* Li4Ag3 (I4/mmm): PBEsol (remark: doubtful: it relaxed to a cell whose proportions differ from the given one's by over 8%) calculated VBM–CBM gap 0.00 eV